DFT results

Q: What does HISS give for Lu on the Nb site (LuNb) in trigonal barium strontium niobium oxide (Ba3SrNb2O9) (P-3m1) (substituted fraction x = 1/4)?
A: The theoretical energy separation between the highest filled and lowest empty states is 1.839 eV, the total spin moment per cell is 2 μ_B and the maximum local spin moment is 0.658 μ_B.

Task: estimate the SOGGA11 result for a neutral Rb interstitial (Rb_i) in cubic perovskite rubidium nickel trifluoride (30-atom host supercell) (remark: doubtful).
Answer: total spin moment per cell 0.001 μ_B and maximum local spin moment 1.453 μ_B

Task: estimate the vdW-DF2 result for the neutral B interstitial (B_i) in orthorhombic Hf5IrNi2 intermetallic (Fmmm) (32-atom supercell, elemental reference states) (remark: doubtful: it includes the strain energy of another functional's geometry).
Answer: ΔEf 0.90 eV

Q: What does DFT (r2SCAN) give for Ba4SnP (P4/mmm)?
A: The electronic density of states near the Fermi level (within about 0.2 eV) is 0.592 states/eV per atom.

Task: estimate the hybrid DFT (HSE06) result for P on the Se site (PSe) in cubic platinum bismuth selenide (Pt3Bi2Se2) (I2_13) (substituted fraction x = 1/8).
Answer: substitution energy E_sub 0.22 eV

Q: What does hybrid DFT (HSE06) give for a neutral Tl vacancy in TlHSnF6 (P1) (36-atom cell)?
A: The theoretical width of the largest electronic gap close to EF is 3.474 eV, the theoretical energy separation between the highest filled and lowest empty states is 1.450 eV, the total spin moment per cell is 1 μ_B and the maximum local spin moment is 0.348 μ_B.

Q: What does r2SCAN+D3(BJ) give for orthorhombic cesium copper silver oxide (Cs4Cu3AgO4) (Fmm2)?
A: The cell volume per atom is 24.5 Å3/atom.

Task: estimate the DFT (PBEsol) result for the (010) surface of monoclinic Ti2WCu4Al intermetallic (P2_1/m) (slab thickness = 8.4 Å).
Answer: E_surf 2.18 J m-2

Task: estimate the DFT-LDA result for monoclinic VNbAs2Te2 (C2/c).
Answer: electronic density of states near the Fermi level (within about 0.4 eV) 0.722 states/eV per atom, spin polarisation of the electronic states near the Fermi level 33.34 % and maximum local spin moment 1.079 μ_B

Task: estimate the hybrid DFT (HSE06) result for Au on the As site (AuAs) (6-fold site) in monoclinic diarsenic tritelluride (substituted fraction x = 1/12) (remark: doubtful: it includes the strain energy of another functional's geometry).
Answer: substitution energy E_sub 0.75 eV

Q: What does hybrid DFT (HSE06) give for O substituting for C in rock-salt ThC (Fm-3m) (1 in 16) (remark: doubtful)?
A: The substitution energy E_sub is -6.02 eV.

Q: What does N12 give for the (100) surface of Zr5In (Cmmm) (8.8 Å film) (remark: doubtful: it includes the strain energy of another functional's geometry)?
A: The E_surf is 1.74 J m-2.